Q: What does r2SCAN+D3(BJ) give for triclinic CuClI [P-1] (-0.75% axial strain in the [100] direction)?
A: The length of lattice vector a is 4.068 Å, the b-axis length is 6.462 Å, the cell parameter along the c axis is 6.689 Å, the crystallographic density D_x is 4.888 g/cm³, the average nearest-neighbor distance ⟨d_NN⟩ is 2.373 Å and the shortest Cl–X distance (X in the first shell) is 2.283 Å.

Q: What does DFT-r2SCAN give for monoclinic Sc3Ni4Zn2 [C2/m]?
A: The length of lattice vector a is 7.581 Å, the b-axis length is 4.420 Å, the cell parameter along the c axis is 7.945 Å, the crystallographic density D_x is 6.307 g/cm³, the average nearest-neighbor distance ⟨d_NN⟩ is 2.510 Å and the interaxial angle β in the conventional cell is 98.24 °.

Task: estimate the DFT-r2SCAN result for Ni2AuIn2 [P3m1] (at 8 GPa).
Answer: length of lattice vector a 4.218 Å, cell parameter along the c axis 5.169 Å, crystallographic density D_x 11.34 g/cm³, average nearest-neighbor distance ⟨d_NN⟩ 2.537 Å, shortest In–X distance (X in the first shell) 2.478 Å and longest In–X distance (X = first-shell neighbor) 2.802 Å

Q: What does DFT-PBEsol give for Cr5NiTe8 [P2/m]?
A: The length of lattice vector a is 6.744 Å, the b-axis length is 3.892 Å, the cell parameter along the c axis is 11.74 Å, the crystallographic density D_x is 7.218 g/cm³, the average nearest-neighbor distance ⟨d_NN⟩ is 2.663 Å and the interaxial angle β in the conventional cell is 91.27 °.